DFT results

harmonic transition-state theory on rev-vdW-DF2 gives the reaction MoO2Cl2* + H* → MoO2Cl* + HCl* on Mo(110) (remark: this method missed its lab check on barriers; probably too high; only an estimate, as no saddle converged) a log10 of the forward rate constant in s⁻¹ (200 °C, per site at unit coverages) of -11.3, a log10 of the forward rate constant in s⁻¹ (300 °C, per site at unit coverages) of -6.7, a log10 of the forward rate constant in s⁻¹ (400 °C, per site at unit coverages) of -3.4 and a log10 of the backward rate constant in s⁻¹ (300 °C, per site at unit coverages) of 10.2.

harmonic transition-state theory on RPBE//rev-vdW-DF2 predicts that the elementary step CH3N(CH3)CH2CHN(CH3)CH3* + * → CH3N(CH3)CH2CN(CH3)CH3* + H* on Ni(111) has a log10 of the forward rate constant in s⁻¹ (200 °C) of 8.5, a log10 of the forward rate constant in s⁻¹ (300 °C) of 9.3, a log10 of the forward rate constant in s⁻¹ (400 °C) of 9.9 and a log10 of the backward rate constant in s⁻¹ (300 °C, per site at unit coverages) of 6.4.

harmonic transition-state theory on optB88-vdW//rev-vdW-DF2 gives the reaction HCOOH* → HCOO* + H* on Ru(10-15) (remark: the same calculation in rev-vdW-DF2 missed its lab check on barriers) a log10 of the forward rate constant in s⁻¹ (200 °C) of 11.3, a log10 of the forward rate constant in s⁻¹ (300 °C) of 11.8, a log10 of the forward rate constant in s⁻¹ (400 °C) of 12.2, a log10 of the backward rate constant in s⁻¹ (300 °C, per site at unit coverages) of -0.8 and a log10 of the reaction probability per collision from the gas (300 °C) of 0.0.

harmonic transition-state theory on rev-vdW-DF2 predicts that surface decomposition of Si2Cl6* to SiCl2SiCl3* + Cl* on the Si termination of TiSi2(111) in the C54 phase (remark: this method missed its lab check on barriers) has a log10 of the forward rate constant in s⁻¹ (200 °C) of 8.1, a log10 of the forward rate constant in s⁻¹ (300 °C) of 8.9, a log10 of the forward rate constant in s⁻¹ (400 °C) of 9.4, a log10 of the backward rate constant in s⁻¹ (300 °C, per site at unit coverages) of 0.3 and a log10 of the reaction probability per collision from the gas (300 °C) of -4.3.

harmonic transition-state theory on optB88-vdW//rev-vdW-DF2 predicts that the reaction RhCl(CO)2* → Rh(CO)2* + Cl* on Rh(111) precovered with 7.9 CO per nm² (1.01 nm² cell) (remark: the same calculation in rev-vdW-DF2 missed its lab check on clean surfaces' barriers; an adsorbed state may be short-lived; the barrier may be too high, as the path starts above the reactants' lowest state; the layer rearranges into a higher form than its reference, and a lower one may exist; may be too fast, as any rise to the separated fragments isn't counted) has a log10 of the forward rate constant in s⁻¹ (200 °C) of 9.5, a log10 of the forward rate constant in s⁻¹ (300 °C) of 10.2 and a log10 of the forward rate constant in s⁻¹ (400 °C) of 10.7.

harmonic transition-state theory on optB88-vdW//rev-vdW-DF2 predicts that the bond-breaking step that turns adsorbed Al(C2H5)3Cl into adsorbed Al(C2H5)3 plus chlorine adatom on Al/Ir-terminated IrAl(110) (remark: the same calculation in rev-vdW-DF2 missed its lab check on barriers; a bond is so stretched that an adsorbate may be little more than its pieces) has a log10 of the forward rate constant in s⁻¹ (200 °C) of 9.5, a log10 of the forward rate constant in s⁻¹ (300 °C) of 10.0, a log10 of the forward rate constant in s⁻¹ (400 °C) of 10.4 and a log10 of the backward rate constant in s⁻¹ (300 °C, per site at unit coverages) of 5.6.

harmonic transition-state theory on optB88-vdW//rev-vdW-DF2 predicts that the reaction Cu(acac)2* → Cu(CH3C(O)CHC(CH2)O)(acac)* + H* on Al-terminated θ-CuAl2(001) precovered with 2.7 C2H5 per nm² (1.83 nm² cell, acac: acetylacetonate) (remark: the same calculation in rev-vdW-DF2 missed its lab check on clean surfaces' barriers; the surface itself rearranges; a bond is so stretched that an adsorbate may be little more than its pieces; it may split as it lands; may be too fast, as any rise to the separated fragments isn't counted) has a log10 of the forward rate constant in s⁻¹ (200 °C) of 5.2, a log10 of the forward rate constant in s⁻¹ (300 °C) of 6.6 and a log10 of the forward rate constant in s⁻¹ (400 °C) of 7.5.

harmonic transition-state theory on rev-vdW-DF2 gives the reaction SiCl3* → SiCl2* + Cl* on Ni-terminated δ-Ni2Si(100) (axes b < a < c) (remark: this method missed its lab check on barriers) a log10 of the forward rate constant in s⁻¹ (200 °C) of 10.3, a log10 of the forward rate constant in s⁻¹ (300 °C) of 10.7, a log10 of the forward rate constant in s⁻¹ (400 °C) of 10.9 and a log10 of the backward rate constant in s⁻¹ (300 °C, per site at unit coverages) of 8.7.

harmonic transition-state theory on rev-vdW-DF2 predicts that the elementary step WO2F* + * → WO2* + F* on tetragonal WSi2(112) with Si termination (remark: this method missed its lab check on barriers) has a log10 of the forward rate constant in s⁻¹ (200 °C) of 7.0, a log10 of the forward rate constant in s⁻¹ (300 °C) of 7.9 and a log10 of the forward rate constant in s⁻¹ (400 °C) of 8.5.

harmonic transition-state theory on rev-vdW-DF2 gives the elementary step CH2OH* + * → CHOH* + H* on Mo3Si(110) with Si termination (remark: this method missed its lab check on barriers) a log10 of the forward rate constant in s⁻¹ (200 °C) of 4.7, a log10 of the forward rate constant in s⁻¹ (300 °C) of 6.2, a log10 of the forward rate constant in s⁻¹ (400 °C) of 7.3 and a log10 of the backward rate constant in s⁻¹ (300 °C, per site at unit coverages) of 10.3.

harmonic transition-state theory on rev-vdW-DF2 gives the reaction COH* → CO* + H* on Al-terminated Al3Ta(110) (remark: this method missed its lab check on barriers) a log10 of the forward rate constant in s⁻¹ (200 °C) of 6.4, a log10 of the forward rate constant in s⁻¹ (300 °C) of 7.6 and a log10 of the forward rate constant in s⁻¹ (400 °C) of 8.4.

harmonic transition-state theory on rev-vdW-DF2 predicts that the elementary step CHNCH* + * → CHNC* + H* on Ir(111) (remark: this method missed its lab check on barriers) has a log10 of the forward rate constant in s⁻¹ (200 °C) of 7.5, a log10 of the forward rate constant in s⁻¹ (300 °C) of 8.5, a log10 of the forward rate constant in s⁻¹ (400 °C) of 9.2 and a log10 of the backward rate constant in s⁻¹ (300 °C, per site at unit coverages) of 7.7.

harmonic transition-state theory on rev-vdW-DF2 predicts that the reaction SiClI3* → SiClI2* + I* on Si-terminated ZrSi2(021) (axes c < a < b) (remark: this method missed its lab check on barriers; the path may rise further; only an estimate, as no saddle converged) has a log10 of the forward rate constant in s⁻¹ (200 °C) of 12.2, a log10 of the forward rate constant in s⁻¹ (300 °C) of 12.1, a log10 of the forward rate constant in s⁻¹ (400 °C) of 12.1, a log10 of the backward rate constant in s⁻¹ (300 °C, per site at unit coverages) of -2.5 and a log10 of the reaction probability per collision from the gas (300 °C) of 0.0.

harmonic transition-state theory on r2SCAN+rVV10//rev-vdW-DF2 gives the reaction Mo(Cp)* + H* → Mo* + CpH* on Si-terminated hexagonal MoSi2(10-11) (remark: the same calculation in rev-vdW-DF2 missed its lab check on barriers; only an estimate, as no saddle converged) a log10 of the forward rate constant in s⁻¹ (200 °C, per site at unit coverages) of -23.1, a log10 of the forward rate constant in s⁻¹ (300 °C, per site at unit coverages) of -16.7, a log10 of the forward rate constant in s⁻¹ (400 °C, per site at unit coverages) of -12.2 and a log10 of the backward rate constant in s⁻¹ (300 °C, per site at unit coverages) of 3.7.

harmonic transition-state theory on r2SCAN+rVV10//rev-vdW-DF2 predicts that the reaction RuO3(OH)* + H* → RuO3* + H2O* on Al-terminated RuAl(100) (remark: the same calculation in rev-vdW-DF2 missed its lab check on barriers; a much lower path may exist; probably too high; only an estimate, as no saddle converged) has a log10 of the forward rate constant in s⁻¹ (200 °C, per site at unit coverages) of -10.2, a log10 of the forward rate constant in s⁻¹ (300 °C, per site at unit coverages) of -5.9, a log10 of the forward rate constant in s⁻¹ (400 °C, per site at unit coverages) of -2.8 and a log10 of the backward rate constant in s⁻¹ (300 °C, per site at unit coverages) of 3.5.

harmonic transition-state theory on rev-vdW-DF2 predicts that the elementary step SiH3Cl* + * → SiH2Cl* + H* on W(110) (remark: this method missed its lab check on barriers; it probably has a faster way to split) has a log10 of the forward rate constant in s⁻¹ (200 °C) of 12.9, a log10 of the forward rate constant in s⁻¹ (300 °C) of 12.9, a log10 of the forward rate constant in s⁻¹ (400 °C) of 12.9, a log10 of the backward rate constant in s⁻¹ (300 °C, per site at unit coverages) of 9.4 and a log10 of the reaction probability per collision from the gas (300 °C) of 0.0.

harmonic transition-state theory on r2SCAN+rVV10//rev-vdW-DF2 gives the elementary step *SiHI2 → *SiI2 + *H on the Ni/Si-terminated (010) facet of NiSi in the cell setting with b < a < c (remark: the same calculation in rev-vdW-DF2 missed its lab check on barriers; a bond is so stretched that an adsorbate may be little more than its pieces; the barrier may be far too high, as the path may not begin at the reactant's lowest pose) a log10 of the forward rate constant in s⁻¹ (200 °C) of 10.8, a log10 of the forward rate constant in s⁻¹ (300 °C) of 11.2 and a log10 of the forward rate constant in s⁻¹ (400 °C) of 11.5.

harmonic transition-state theory on optB88-vdW//rev-vdW-DF2 gives the reaction Ir(C2H4)(Cp)* → Ir(C2H4)* + (Cp)* on Si-terminated IrSi(011) (axes b < a < c) (remark: the same calculation in rev-vdW-DF2 missed its lab check on barriers) a log10 of the forward rate constant in s⁻¹ (200 °C) of 10.5, a log10 of the forward rate constant in s⁻¹ (300 °C) of 10.9, a log10 of the forward rate constant in s⁻¹ (400 °C) of 11.2 and a log10 of the backward rate constant in s⁻¹ (300 °C, per site at unit coverages) of 9.3.

harmonic transition-state theory on optB88-vdW//rev-vdW-DF2 gives the reaction Co(Me-amd)2* + H* → Co(Me-amd)* + HMe-amd* on Al/Co-terminated CoAl(110) (HMe-amd: N,N'-dimethylacetamidine, Me-amd: N,N'-dimethylacetamidinate) (remark: the same calculation in rev-vdW-DF2 missed its lab check on barriers; the saddle has no imaginary mode on a rigid slab; the program warned about an electronic state; the saddle is only one stage's, and another may be higher; DFT didn't follow the whole path) a log10 of the forward rate constant in s⁻¹ (200 °C, per site at unit coverages) of -9.3, a log10 of the forward rate constant in s⁻¹ (300 °C, per site at unit coverages) of -5.5, a log10 of the forward rate constant in s⁻¹ (400 °C, per site at unit coverages) of -2.9 and a log10 of the backward rate constant in s⁻¹ (300 °C, per site at unit coverages) of 0.3.

harmonic transition-state theory on r2SCAN+rVV10//rev-vdW-DF2 gives the elementary step CH3N(C)CH2CNCH3* + * → CH3N(C)CH2CNCH2* + H* on Co(0001) (remark: the same calculation in rev-vdW-DF2 missed its lab check on barriers; its magnetic state may differ from rev-vdW-DF2's) a log10 of the forward rate constant in s⁻¹ (200 °C) of -0.1, a log10 of the forward rate constant in s⁻¹ (300 °C) of 2.2, a log10 of the forward rate constant in s⁻¹ (400 °C) of 3.7 and a log10 of the backward rate constant in s⁻¹ (300 °C, per site at unit coverages) of 8.2.